Simulation summary

At the r2SCAN level, LiSiON (space group Pca21) shows an energy above the hull (EAH) of 0.0 meV/atom, a cohesive energy E_c of 5.51 eV/atom and a theoretical density of 2.76 g/cc.

According to r²SCAN+rVV10, MgCd4Te5 (space group R3m) has an energy above the hull (EAH) of 1 meV/atom, a cohesive energy E_c of 2.58 eV/atom, a theoretical density of 5.37 g/cc and a formation enthalpy with spin-orbit coupling of -0.610 eV/atom.